Calculations on Ge5Sb3 [Pm-3m] with hybrid DFT (HSE06) (remark: doubtful: the cell and its end members may not have kept one structure) yield a mixing energy relative to Sb and Ge in the R-3m structure of 86.58 meV atom⁻¹.